| Formula | Symmetry | Case | Method | Remark | Result |
|---|---|---|---|---|---|
| amorphous SiO<sub>2</sub> surface at a coverage of 4.1 Si-CH<sub>3</sub> groups per nm² | - | C atom (in C5H10O2; bonded to 4 C) of reacted tBuCOOH (turned into C6H13O2 (with CH3 from the slab, on Si)), θ = 0.69 nm⁻² | HSE06 ΔSCF on r²SCAN+rVV10 geometries | not checked against measurements; one small patch, and a learned potential made the glass; other products may be lower | core-level C 1s binding-energy shift (relative to C bonded to 4 C in gaseous tBuCOOH) -1.37 eV |
| clean W(110) surface | - | C atom (in C6H15NSi; bonded to 2 H and C, and to 2 W of the surface) of reacted SiH3(NiPr2) (split into C6H16NSi (on W) and H (on W)), θ = 0.88 nm⁻² | r²SCAN ΔSCF on r²SCAN+rVV10 geometries | not checked against measurements; other products may be lower | core-level C 1s binding-energy shift (relative to C bonded to 3 H and C in gaseous SiH3(NiPr2), after adding the adsorbate-free surface's work function) -1.38 eV; initial-state part of the C 1s shift (relative to C bonded to 3 H and C in gaseous SiH3(NiPr2), after adding the adsorbate-free surface's work function) 1.92 eV; final-state (screening) part of the C 1s shift (relative to C bonded to 3 H and C in gaseous SiH3(NiPr2), after adding the adsorbate-free surface's work function) -3.30 eV |
| hydroxylated α-Al<sub>2</sub>O<sub>3</sub>(0001) (15.3 bridging OH/nm²) | - | C atom (in C8H11O2Si; bonded to 3 H and O; one of 2 alike) of the adsorbed product of the step O-H* + SiPh(OMe)3 → O-SiPh(OMe)2* + MeOH, θ = 0.73 nm⁻² | r²SCAN ΔSCF on r²SCAN+rVV10 geometries | not checked against measurements; the product may have lower forms | core-level C 1s binding-energy shift (relative to C bonded to 3 H and O in gaseous SiPh(OMe)3) -0.97 eV; initial-state part of the C 1s shift (relative to C bonded to 3 H and O in gaseous SiPh(OMe)3) -0.11 eV; final-state (screening) part of the C 1s shift (relative to C bonded to 3 H and O in gaseous SiPh(OMe)3) -0.86 eV |
| bare a-InGaZnO<sub>4</sub> | - | C atom (bonded to H and 2 C, and to Ga of the surface) of intact adsorbed MgCp2, θ = 0.86 nm⁻² | HSE06 ΔSCF on r²SCAN+rVV10 geometries | not checked against measurements; one small patch, and a learned potential made the glass; partly dissociated, with a bond stretched by over 18%; at best metastable, as a reacted form is lower | core-level C 1s binding-energy shift (relative to C bonded to H, 2 C and Mg in gaseous MgCp2) -0.56 eV |
| diamond (carbon) | - | O<sub>C</sub>-As<sub>C</sub> associate, charge +1, atom: C with 1 O at 1.42 Å and 3 C at 1.49 to 1.59 Å, 1.4 Å from the defect | r²SCAN ΔSCF | such values missed their lab check | core-level C 1s binding-energy shift (relative to the perfect crystal) 2.75 eV; initial-state part of the C 1s shift (relative to the perfect crystal) 2.71 eV; final-state (screening) part of the C 1s shift (relative to the perfect crystal) 0.04 eV |
| β-Si<sub>3</sub>N<sub>4</sub>(0001) (6.0 NH<sub>2</sub>/nm², 6.0 NH/nm²) | - | C atom (bonded to 3 H and Al; one of 2 alike) of intact adsorbed AlHMe2, θ = 0.67 nm⁻² | HSE06 ΔSCF on r²SCAN+rVV10 geometries | not checked against measurements | core-level C 1s binding-energy shift (relative to C bonded to 3 H and Al in gaseous AlHMe2) -2.52 eV |
| clean Ru(0001) surface | - | C atom (in CH3Zn; bonded to 3 H and Zn) of reacted ZnMe2 (split into CH3Zn (on Ru) and CH3 (on Ru)), θ = 0.99 nm⁻² | r²SCAN ΔSCF on r²SCAN+rVV10 geometries | not checked against measurements; other products may be lower; a charge-transfer final state, so the main line may lie higher | core-level C 1s binding-energy shift (relative to C bonded to 3 H and Zn in gaseous ZnMe2, after adding the adsorbate-free surface's work function) -1.71 eV; final-state (screening) part of the C 1s shift (relative to C bonded to 3 H and Zn in gaseous ZnMe2, after adding the adsorbate-free surface's work function) -2.16 eV |
| clean Rh(111) surface | - | C atom (in CH3; bonded to 3 H, and to 3 Rh of the surface) of reacted ZnMe2 (split into CH3Zn (on Rh) and CH3 (on Rh)), θ = 1.01 nm⁻² | RPBE ΔSCF on r²SCAN+rVV10 geometries | not checked against measurements; other products may be lower | core-level C 1s binding-energy shift (relative to C bonded to 3 H and Zn in gaseous ZnMe2, after adding the adsorbate-free surface's work function) -0.48 eV |
| clean Co(0001) surface | - | C atom (in CH3; bonded to 3 H, and to 3 Co of the surface; one of 2 alike) of reacted AlMe3 (split into CH3Al (on Co) and 2 × CH3 (on Co)), θ = 1.19 nm⁻² | r²SCAN ΔSCF on r²SCAN+rVV10 geometries | not checked against measurements; other products may be lower | core-level C 1s binding-energy shift (relative to C bonded to 3 H and Al in gaseous AlMe3, after adding the adsorbate-free surface's work function) -0.56 eV; initial-state part of the C 1s shift (relative to C bonded to 3 H and Al in gaseous AlMe3, after adding the adsorbate-free surface's work function) 2.65 eV; final-state (screening) part of the C 1s shift (relative to C bonded to 3 H and Al in gaseous AlMe3, after adding the adsorbate-free surface's work function) -3.21 eV |
| (3NH<sub>2</sub> + NH<sub>3</sub>)/AlN(0001) with one adsorbate on each top-layer Al | - | C atom (in C5HF6O2, which has no bond to the surface; bonded to 3 F and C; one of 2 alike) of reacted hexafluoroacetylacetone (enol) (split into C5HF6O2 (with no bond to the surface) and H (on N)), θ = 1.00 nm⁻² | HSE06 ΔSCF on r²SCAN+rVV10 geometries | not checked against measurements; the slab has an unscreened polarization field; other products may be lower | core-level C 1s binding-energy shift (relative to C bonded to 3 F and C in gaseous Hhfac, 1.34, 1.34, 1.34 and 1.52 Å from its heavy neighbours) -3.23 eV |
| bare Mo(110) | - | C atom (bonded to H, N and C) of intact adsorbed pyridine, coverage 0.89 per nm² | RPBE ΔSCF on r²SCAN+rVV10 geometries | not checked against measurements | core-level C 1s binding-energy shift (relative to C bonded to H, N and C in gaseous pyridine, after adding the adsorbate-free surface's work function) -1.65 eV |
| 4H-SiC | P63mc | P on C's site next to a vacancy of C, 4H polytype, charge -1, on the C site with 4 Si at 1.88 to 1.90 Å, atom: C with 4 Si at 1.84 to 2.29 Å, 3.0 Å from the defect | PBEsol ΔSCF on r²SCAN geometries | such values missed their lab check | core-level C 1s binding-energy shift (relative to the same site in the perfect crystal) -1.06 eV; core-level C 1s binding-energy shift (relative to the mean over C's sites in the perfect crystal) -1.08 eV |
| hydroxyl-covered wurtzite-type ZnO(0001) bearing 5.6 bridge-bonded OH groups per square nanometer | - | C atom (in C2H5O3Zn; bonded to 2 H, O and C) of the adsorbed product of the step O-ZnEt* + O3 → O-Zn(OOOEt)* (earlier: ZnEt2 binds at O-H and loses Et as C2H6), θ = 0.92 nm⁻² | HSE06 ΔSCF on r²SCAN+rVV10 geometries | not checked against measurements; the slab has an unscreened polarization field; the product may have lower forms | core-level C 1s binding-energy shift (relative to C bonded to 3 H and C in gaseous ZnEt2) -0.52 eV |
| nitrided SiO<sub>2</sub> on the 4H-SiC{0001} faces | - | C atom (bonded to 1 C at 1.69 Å and 3 Si at 1.91 to 1.96 Å; bonded to the added C; 6.3 Å into the 4H-SiC from the interface at the Si face (0001) of 4H-SiC) at C on Si's site (charge 0; 5.8 Å into the 4H-SiC from the interface at the Si face (0001) of 4H-SiC) in a stack | PBEsol ΔSCF on HSE06 geometries | atoms' shifts narrowly missed their lab check; one small model of the interface | core-level C 1s binding-energy shift (relative to the same atom without the defect) 0.60 eV; initial-state part of the C 1s shift (relative to the same atom without the defect) 0.74 eV; final-state (screening) part of the C 1s shift (relative to the same atom without the defect) -0.14 eV |
| monoclinic ZrO2 | P21/c | C on O's site next to Ge on Zr's site, charge -2, on the O site with 4 Zr at 2.15 to 2.27 Å, atom: C with 1 Ge at 1.90 Å and 3 Zr at 2.24 to 2.31 Å, part of the defect | r²SCAN ΔSCF | such values missed their lab check; less sure, as charge may have moved towards the hole | core-level C 1s binding-energy shift (relative to interstitial C at charge +4) -11.06 eV; final-state (screening) part of the C 1s shift (relative to interstitial C at charge +4) -1.66 eV |
| hydroxylated (-111) face of monoclinic-phase HfO<sub>2</sub> bearing 2.3 terminal and 2.3 bridging OH groups per square nanometer | - | C atom (in C2H7OSi; bonded to 3 H and Si; one of 2 alike) of the adsorbed product of the step O-SiMe2(NMe2)* + H2O → O-SiMe2(OH)* + HNMe2 (earlier: SiMe2(NMe2)2 binds at O-H and loses NMe2 as HNMe2), θ = 0.76 nm⁻² | HSE06 ΔSCF on r²SCAN+rVV10 geometries | not checked against measurements; the product may have lower forms | core-level C 1s binding-energy shift (relative to C bonded to 3 H and Si in gaseous SiMe2(NMe2)2) -0.25 eV |
| Ir(111)-(2×2)-O (θ = 1/4, fcc sites) | - | C atom (in C6H5CoO; bonded to O and Co, and to 3 Ir of the surface) of reacted CoCp(CO)2 (split into C6H5CoO (on Ir) and CO (on Ir)), θ = 0.98 nm⁻² | RPBE ΔSCF on r²SCAN+rVV10 geometries | not checked against measurements; other products may be lower | core-level C 1s binding-energy shift (relative to C bonded to O and Co in gaseous CoCp(CO)2, after adding the adsorbate-free surface's work function) -1.48 eV |
| bare β-Ga2O3(010) | - | C atom (in C5HF6O2; bonded to O and 2 C) of reacted hexafluoroacetylacetone (enol) (split into C5HF6O2 (on Ga and O) and H (on O)), coverage 0.73 per nm² | r²SCAN ΔSCF on r²SCAN+rVV10 geometries | not checked against measurements; the surface is metastable, as it has a lower form; other products may be lower; less sure, as electrons probably drifted into a level that the hole pulls down | core-level C 1s binding-energy shift (relative to C bonded to O and 2 C in gaseous Hhfac, 1.31, 1.36 and 1.52 Å from its heavy neighbours) -0.89 eV; final-state (screening) part of the C 1s shift (relative to C bonded to O and 2 C in gaseous Hhfac, 1.31, 1.36 and 1.52 Å from its heavy neighbours) -1.16 eV |
| clean TiN(100) surface | - | C atom (bonded to 2 H and 2 C; one of 2 alike) of intact adsorbed BuOH, θ = 0.86 nm⁻² | r²SCAN ΔSCF on r²SCAN+rVV10 geometries | not checked against measurements; the hole is probably overscreened in this small cell | core-level C 1s binding-energy shift (relative to C bonded to 2 H and 2 C in gaseous BuOH, 1.52 and 1.52 Å from its heavy neighbours, after adding the adsorbate-free surface's work function) -1.15 eV; final-state (screening) part of the C 1s shift (relative to C bonded to 2 H and 2 C in gaseous BuOH, 1.52 and 1.52 Å from its heavy neighbours, after adding the adsorbate-free surface's work function) -1.81 eV |
| bare RuAl(110) | - | C atom (bonded to F and 2 C, and to Ru of the surface; one of 2 alike) of intact adsorbed hexafluorobutadiene, coverage 1.00 per nm² | RPBE ΔSCF on r²SCAN+rVV10 geometries | not checked against measurements; at best metastable, as a reacted form is lower | core-level C 1s binding-energy shift (relative to C bonded to 2 C and F in gaseous C4F6, after adding the adsorbate-free surface's work function) -3.30 eV |
| pristine NiSi(010) in the Pnma setting with b as the smallest lattice parameter | - | C atom (bonded to 3 H and O) of intact adsorbed SiMe3(OMe), θ = 0.89 nm⁻² | PBEsol ΔSCF on r²SCAN+rVV10 geometries | not checked against measurements; the thin slab distorts; the surface is metastable, as it has a lower form | core-level C 1s binding-energy shift (relative to C bonded to 3 H and O in gaseous SiMe3(OMe), after adding the adsorbate-free surface's work function) -0.62 eV |
| Si(100)-(2×1), with one OH and one H on each dimer, and every OH on the same side of the row | - | C atom (in C4H8O; bonded to 3 H and C) of reacted butanal (inserted into a surface Si-Si bond), coverage 0.85 per nm² | HSE06 ΔSCF on r²SCAN+rVV10 geometries | not checked against measurements; other products may be lower | core-level C 1s binding-energy shift (relative to C bonded to 3 H and C in gaseous butanal) -1.32 eV |
| adsorbate-free (111) surface of CoSi<sub>2</sub> with Si/Co/Si as its top three atomic layers | - | C atom (bonded to 3 H and N; one of 4 alike) of intact adsorbed Hf(NEtMe)4, θ = 0.91 nm⁻² | r²SCAN ΔSCF on r²SCAN+rVV10 geometries | not checked against measurements | core-level C 1s binding-energy shift (relative to C bonded to 3 H and N in gaseous Hf(NEtMe)4, after adding the adsorbate-free surface's work function) -0.08 eV; initial-state part of the C 1s shift (relative to C bonded to 3 H and N in gaseous Hf(NEtMe)4, after adding the adsorbate-free surface's work function) 1.94 eV; final-state (screening) part of the C 1s shift (relative to C bonded to 3 H and N in gaseous Hf(NEtMe)4, after adding the adsorbate-free surface's work function) -2.02 eV |
| Si0.5Ge0.5(100)-(2×1), with one H on each dimer atom | - | C atom (in C9H24HfN3; bonded to 3 H and C; one of 3 alike) of the adsorbed product of the step Si-H* + Hf(NEtMe)4 → Si-Hf(NEtMe)3* + HNEtMe, coverage 0.82 per nm² | r²SCAN ΔSCF on r²SCAN+rVV10 geometries | not checked against measurements; one random arrangement of the alloy; the product may have lower forms | core-level C 1s binding-energy shift (relative to C bonded to 3 H and C in gaseous Hf(NEtMe)4) -0.25 eV; initial-state part of the C 1s shift (relative to C bonded to 3 H and C in gaseous Hf(NEtMe)4) 0.85 eV; final-state (screening) part of the C 1s shift (relative to C bonded to 3 H and C in gaseous Hf(NEtMe)4) -1.10 eV |